First-principles data

We ran r²SCAN+rVV10 on an isolated Al solute atom in AsIn₄Sb₃ (space group No. 215) (remark: it replaces In; with a chemical potential of -0.4 eV for the replaced atom) and found that its solution energy E_sol (elemental solute reference) is -0.51 eV.
When the (0001) surface of LaZnSn (space group P63/mmc) (ending in half a plane of La over Sn) is calculated with DFT (r2SCAN), the E_vac − E_F is 1.75 eV.